DFT results

Calculations on the rhombohedral KV4S8 (20-25) surface in #160 with r2SCAN meta-GGA yield a surface energy per unit area of 0.2 J/m^2.
Calculations on the trigonal YAl2Ge2 (01-12) surface in #164 with r2SCAN meta-GGA yield a surface energy per unit area of 0.7 J/m^2.
Calculations on the orthorhombic Pd3Au3Zn2Al4 (110) surface in #71 with r2SCAN meta-GGA yield a surface energy per unit area of 1.2 J/m^2.
Calculations on the triclinic Te7O6F30 (10-1) surface in #2 with r2SCAN+rVV10 yield a surface energy per unit area of 0.1 J/m^2.
With r2SCAN+U+rVV10, we obtain for the (010) surface of Li2MoO4 in Pnma (remark: perhaps lowered by a distortion) a surface energy per unit area of 0.4 J/m^2.
With r2SCAN+rVV10, we obtain for the monoclinic Bi3Mn2SbSeS7 (001) surface in #8 (a different cut) a surface energy per unit area of 0.3 J/m^2.
With r2SCAN+rVV10, we obtain for the orthorhombic Bi3SnO7 (130) surface in #20 a surface energy per unit area of 0.8 J/m^2.
With r2SCAN+rVV10, we obtain for the orthorhombic WOTe7Cl5 (100) surface in #54 a surface energy per unit area of 0.3 J/m^2.
With r2SCAN meta-GGA, we obtain for the (0001) surface of Ti3Ir2C2 in R-3m a surface energy per unit area of 1.3 J/m^2.
With r2SCAN meta-GGA, we obtain for the (10-3) surface of Na6LiAl3Ge2O12 in Pc a surface energy per unit area of 1.0 J/m^2.
With r2SCAN+rVV10, we obtain for the (001) surface of Pd8Au7In3 in Amm2 a surface energy per unit area of 1.6 J/m^2.
With r2SCAN+rVV10, we obtain for the orthorhombic V2MoO8 (150) surface in #35 a surface energy per unit area of 0.5 J/m^2.
Calculations on the monoclinic AgInZrF8 (110) surface in #9 with r2SCAN meta-GGA yield a surface energy per unit area of 0.4 J/m^2.
Calculations on the triclinic CaLa3Hf2Ru2O12 (01-1) surface in #1 with r2SCAN meta-GGA yield a surface energy per unit area of 1.4 J/m^2.
With r2SCAN meta-GGA, we obtain for the rhombohedral Ir4Cu2Ga9 (11-20) surface in #146 a surface energy per unit area of 1.2 J/m^2.
With r2SCAN+rVV10, we obtain for the (210) surface of NaSbSe2 in Fd-3m a surface energy per unit area of 0.3 J/m^2.
Calculations on the rhombohedral Pd2Sc2Se3 (01-15) surface in #166 with r2SCAN meta-GGA yield a surface energy per unit area of 0.3 J/m^2.
With r2SCAN meta-GGA, we obtain for the (001) surface of CaLa2Y2W2O12 in C2/m a surface energy per unit area of 1.2 J/m^2.
With r2SCAN+rVV10, we obtain for the (001) surface of Cs3YRu4Si2P2 in P4/mmm (another cut) a surface energy per unit area of 0.1 J/m^2.
With r2SCAN meta-GGA, we obtain for the triclinic AgBi4ReO10 (01-1) surface in #2 a surface energy per unit area of 0.4 J/m^2.
Calculations on the triclinic Li3CuGa2Al2Ge8N16 (21-1) surface in #1 with r2SCAN meta-GGA yield a surface energy per unit area of 2.0 J/m^2.
Calculations on the tetragonal MnFeCo2 (100) surface in #123 with r2SCAN meta-GGA yield a surface energy per unit area of 2.6 J/m^2.
Calculations on the Ti2AlN MAX phase (10-11) surface with r2SCAN meta-GGA yield a surface energy per unit area of 2.1 J/m^2.
With r2SCAN meta-GGA, we obtain for the (100) surface of Si5O4N4 in Pmn21 a surface energy per unit area of 2.1 J/m^2.